Simulation summary

thermal ALD of CoSi2 on Si-terminated CoSi2(111) from Co2(CO)8, then SiCl4, then H2, doses: 10 Pa for 2 s then 100 Pa for 10 s then 100 Pa for 10 s, with 5 s purges
functional: a mean-field microkinetic model on r2SCAN+rVV10//rev-vdW-DF2 (worse than guessing on published processes)
remark: this model missed its lab check; growth from the precursor alone may be false; the model has no sink for the precursor's carbon, so any that stays limits growth; unlimited, CVD-like growth from an endless supply of gas, off the film's composition, with solid C favoured
net Co atom uptake per ALD cycle at 400 °C: 7.1 atoms/nm²
net Si atom uptake per ALD cycle at 400 °C: 0.039 atoms/nm²